Task: estimate the rSCAN result for Mn2SeSO8 (Amm2) (spins alternating (100) planes) (remark: doubtful: it includes the strain energy of another functional's geometry).
Answer: total energy relative to the ferromagnetically initialized calculation -18.70 meV per Mn atom

Q: What does PBE+U give for pyrochlore Y2Mn2O7 (spins alternating (001) planes) (remark: doubtful: it includes the strain energy of another functional's geometry)?
A: The total energy relative to the ferromagnetically initialized calculation is 40.42 meV per Mn atom.

Q: What does RPBE give for Mn3Sn (P63/mmc) (no spin) (remark: doubtful: it includes the strain energy of another functional's geometry)?
A: The total energy relative to the ferromagnetically initialized calculation is 324.8 meV per Mn atom.

Task: estimate the DFT (PBE) result for CaMnN2 (P63/mmc, #194) (no spin) (remark: doubtful).
Answer: total energy relative to the ferromagnetically initialized calculation 813.2 meV per Mn atom

Task: estimate the vdW-DF-C09 result for CdMnSSe (P3m1, #156) (no spin) (remark: doubtful: it includes the strain energy of another functional's geometry).
Answer: total energy relative to the ferromagnetically initialized calculation 1475 meV per Mn atom

Q: What does DFT (PBE) give for MgMnZnN3 (Cc, #9) (no spin)?
A: The total energy relative to the ferromagnetically initialized calculation is 228.2 meV per Mn atom.

Task: estimate the WC result for dimanganese antimonide (P4/nmm, #129) (no spin) (remark: doubtful: it includes the strain energy of another functional's geometry).
Answer: total energy relative to the ferromagnetically initialized calculation -9.67 meV per Mn atom

Task: estimate the r²SCAN+rVV10 result for NbMn2Al (Fm-3m, #225) (no spin) (remark: doubtful: it includes the strain energy of another functional's geometry).
Answer: total energy relative to the ferromagnetically initialized calculation 350.7 meV per Mn atom

Task: estimate the rSCAN result for CdMn2O3 (C2/m, #12) (spins alternating (010) planes) (remark: doubtful: it includes the strain energy of another functional's geometry).
Answer: total energy relative to the ferromagnetically initialized calculation -14.27 meV per Mn atom

Task: estimate the DFT (r2SCAN) result for YMn2GeC (Cmcm, #63) (spins alternating (100) planes) (remark: doubtful: it includes the strain energy of another functional's geometry).
Answer: total energy relative to the ferromagnetically initialized calculation 12.60 meV per Mn atom

Q: What does DFT (LDA) give for La3MnBr3 (Pm-3m, #221) (no spin) (remark: doubtful: it includes the strain energy of another functional's geometry)?
A: The total energy relative to the ferromagnetically initialized calculation is -97.97 meV per Mn atom.

Q: What does DFT (PBEsol) give for ScMn6Sn6 (P6/mmm, #191) (no spin)?
A: The total energy relative to the ferromagnetically initialized calculation is 412.7 meV per Mn atom.

Q: What does DFT (r2SCAN) give for dimanganese phosphide (P-62m, #189) (no spin) (remark: doubtful: it includes the strain energy of another functional's geometry)?
A: The total energy relative to the ferromagnetically initialized calculation is 602.0 meV per Mn atom.

Q: What does DFT (PBE) give for Cu3Au-type MnZn3 (no spin)?
A: The total energy relative to the ferromagnetically initialized calculation is 555.9 meV per Mn atom.

Q: What does r²SCAN+rVV10 give for Mn3PtTe4 (C2/m, #12) (no spin) (remark: doubtful: it includes the strain energy of another functional's geometry)?
A: The total energy relative to the ferromagnetically initialized calculation is 1441 meV per Mn atom.

Task: estimate the DFT (PBE) result for dimanganese arsenide (P4/nmm, #129) (no spin) (remark: doubtful: it includes the strain energy of another functional's geometry).
Answer: total energy relative to the ferromagnetically initialized calculation 198.4 meV per Mn atom